First-principles data

Crystal; Space group; Method; Bulk modulus B_0 [GPa]
V3O2F13; #62; r²SCAN+U+rVV10; 16
WV2HfSrO11; #9; r²SCAN; 57